{"compound": "Si(111) whose top-layer Si atoms each carry one H", "system": "etch step (*Si)SiCl3 + H(g) → *Si• + SiHCl3(g) (H• breaking the last Si-Si back bond), lateral cell area of 1.15 nm²", "method": "HSE06-D3(BJ)//r2SCAN+rVV10 with a CCSD(T) cluster correction", "remark": "not checked against measurements", "reaction energy (from the separated reactants to the separated products) [eV]": -0.76, "reaction energy (from the separated reactants to the adsorbed products, before desorption) [eV]": -1.14, "desorption energy of the gaseous product [eV]": 0.38}
{"compound": "the gas-phase dissociative electron attachment e⁻ + PbOF2 → PbF2 + O⁻", "method": "ωB97M-V//ωB97X-D3(BJ)", "remark": "not checked against measurements", "thermochemical threshold energy at 0 K [eV]": -1.03}